HSE06 run on O₂₄VZr₁₁ (space group P1) finished: calculated band-gap energy = 3.4 eV
HSE06 run on NbNiPdTe₃ (space group P2₁/m) finished: calculated band-gap energy = 0.0 eV
HSE06 run on Cs3Pm2TbSe6 (space group C2/m) (remark: 4f levels left out) finished: calculated band-gap energy = 2.6 eV
r2SCAN run on LaRu2GeN (space group Cmcm) finished: calculated band-gap energy = 0.0 eV
HSE06 run on CoScO3 (space group Pnma) finished: calculated band-gap energy = 3.4 eV
r2SCAN run on F₆KLuTl₂ (space group I4/m) finished: calculated band-gap energy = 4.4 eV
r2SCAN run on Ir₄NbZn₃ (space group P4/mmm) finished: calculated band-gap energy = 0.0 eV
r2SCAN+rVV10 run on Rb2KPuBr6 (space group P21/c) finished: calculated band-gap energy = 1.1 eV
HSE06 run on GeMg₂Pt (space group P6₃/mmc) finished: calculated band-gap energy = 0.0 eV
r2SCAN run on Hf₄MnZn₃ (space group P4/mmm) finished: calculated band-gap energy = 0.0 eV
HSE06 run on Cs₂IrK₃O₆ (space group C2/m) finished: calculated band-gap energy = 1.3 eV
r2SCAN run on Li4ThSe4 (space group C2/m) finished: calculated band-gap energy = 2.5 eV